At the r²SCAN with semicore states level, a Zn atom (bonded to 4 O at 1.89 to 2.08 Å) in a-InGaZnO4 model prepared by cooling at 270 K/ps (defect-free quenched configuration #6) (remark: such values missed their lab check; a learned potential made the glass; the sign means little, as η is near 1) shows a QCC C_Q for Zn-67 of 35.9 MHz.